DFT results

crystal, space group, case, theory, mean outward relaxation of the nearest neighbours around the defect [Å], largest displacement of a host atom [Å]
SnHf2SiO8, Imm2, "neutral O vacancy (site 4 of 4), 24-atom cell", GGA-PBEsol, -0.102, 0.805
t-zirconia, -, "neutral zirconium monovacancy (V_Zr), 24-atom supercell at -1.2% (001) epitaxial strain", GGA-PBEsol, 0.048, 0.275
half-Heusler niobium iron antimonide, -, "neutral antimony monovacancy (V_Sb), 24-atom simulation cell", GGA-PBEsol, 0.001, 0.023
MnFeCo3Ni3, R-3m, "neutral antisite cobalt on the iron sublattice (Co_Fe), 32-atom simulation cell", GGA-PBEsol, -0.013, 0.018
Al7AsSb6, R3m, "neutral Al vacancy (site 2 of 7), 42-atom cell", r²SCAN, 0.076, 0.336
HfZrTi2O8, Cm, "neutral O vacancy (site 1 of 8), 36-atom cell", GGA-PBEsol, 0.141, 0.173
tungsten phosphide, P-6m2, "neutral tungsten monovacancy (V_W), 36-atom simulation cell", r²SCAN, -0.047, 0.052
TaWS2Se2, P3m1, "neutral W-on-Ta antisite, 24-atom cell", PBE+D3(BJ), -0.029, 0.046
γ-lithium aluminate, -, "neutral aluminum monovacancy (V_Al), 32-atom simulation cell", GGA-PBEsol, 0.174, 0.314
HfZrCN, R3m, "neutral C-on-N antisite, 28-atom cell", GGA-PBE, -0.011, 0.014
lithium indium telluride, P3m1, "neutral antisite indium on the tellurium sublattice (In_Te) (next to 3 In and 1 Li), 36-atom simulation cell", GGA-PBEsol, 0.053, 1.069
VW2NbS8, P3m1, "neutral S vacancy (site 1 of 8), 36-atom cell", PBE+D3(BJ), -0.021, 0.028
ordered Ga0.5Al0.5P, P3m1, "neutral gallium monovacancy (V_Ga) (site 1 of 3), 36-atom simulation cell", LDA, -0.222, 0.248
ordered W0.5Mo0.5Se1.75Te0.25, P3m1, "neutral tungsten monovacancy (V_W) (site 2 of 2), 36-atom simulation cell", PBE+D3(BJ), -0.013, 0.054
half-Heusler LiMgBi, F-43m, "neutral bismuth monovacancy (V_Bi), 24-atom simulation cell", GGA-PBEsol, -0.055, 0.224
beta-K2CO3, C2/c, "neutral O vacancy (site 2 of 2), 36-atom cell", r²SCAN, -0.306, 0.306
defect chalcopyrite zinc indium selenide, -, "neutral zinc monovacancy (V_Zn), 35-atom supercell at -1% (001) epitaxial strain", GGA-PBE, -0.149, 0.159
ZrAl3-type Pd3Tl, I4/mmm, "neutral Pd vacancy (site 1 of 3), 32-atom cell", r²SCAN, -0.034, 0.087
ordered AlAs0.875Sb0.125, Pm, "neutral antisite antimony on the arsenic sublattice (Sb_As) (site 6 of 7), 32-atom simulation cell", r²SCAN, 0.142, 0.157
K2TiF6, P-3m1, "neutral K vacancy, 27-atom cell", GGA-PBEsol, 0.062, 0.198
Al4HfZrC5, R3m, "neutral carbon monovacancy (V_C) (site 1 of 5), 33-atom simulation cell", GGA-PBEsol, 0.135, 0.158
LiC, Immm, "neutral antisite lithium on the carbon sublattice (Li_C), 32-atom simulation cell", GGA-PBE, -0.195, 0.963
Zr5Al2C3, R-3m, "neutral C vacancy (site 2 of 2), 30-atom cell", GGA-PBEsol, 0.061, 0.066
chalcopyrite zinc germanium phosphide, -, "neutral antisite germanium on the zinc sublattice (Ge_Zn), 32-atom simulation cell", r²SCAN, 0.013, 0.033